DFT results

Compound & Space group & Theory & Result \\
\hline
Ba8Ag2Si & Cm & DFT (r2SCAN) & Ba 5p PDOS per atom integrated over occupied states 6.0; normalized first moment of the occupied Ba 5p projected density of states about E_F -14.58 eV; Ag 4d PDOS per atom integrated over occupied states 9.9; normalized first moment of the occupied Ag 4d projected density of states about E_F -4.85 eV; Si 3p PDOS per atom integrated over occupied states 4.4; normalized first moment of the occupied Si 3p projected density of states about E_F -1.21 eV \\
Ba2In2Sn5 & P4/mmm & DFT (r2SCAN) & Sn 5s PDOS per atom integrated over occupied states 1.6; normalized first moment of the occupied Sn 5s projected density of states about E_F -6.76 eV; Sn 5p PDOS per atom integrated over occupied states 2.7; normalized first moment of the occupied Sn 5p projected density of states about E_F -2.32 eV \\
C₂₂H₂₇CoO₆Ti & P1 & r²SCAN+rVV10 & Ti 3d PDOS per atom integrated over occupied states 2.3; occupied Ti 3d band centre relative to the VBM -2.64 eV; Co 3d PDOS per atom integrated over occupied states 7.8; occupied Co 3d band centre relative to the VBM -1.56 eV; H 1s PDOS per atom integrated over occupied states 0.7; occupied H 1s band centre relative to the VBM -5.76 eV \\
Ca₂Ge₂Bi & P4/mbm & r²SCAN+rVV10 & Bi 6p PDOS per atom integrated over occupied states 3.5; normalized first moment of the occupied Bi 6p projected density of states about E_F -2.92 eV \\